bare tungsten(110) versus amorphous SiO2, OH coverage 4.1 nm⁻², initial uptake of Hf(NO3)4 after the inhibitor acetic acid (100 Pa; a layer with a one-molecule gap in each cell wherever it stays), precursor at 10 Pa / transition-state theory on rev-vdW-DF2//r2SCAN+rVV10 (no better than guessing on published processes) (remark: this method missed its lab check on sticking probabilities; first steps on ideal surfaces, not a film's selectivity; one patch of a glass that a learned potential made; the slab has a lower form; this approach missed its lab check on selectivity; uptake on W(110) is rough) / decadic logarithm of the uptake rate ratio r(W(110))/r(SiO2) at 150 °C: 2.2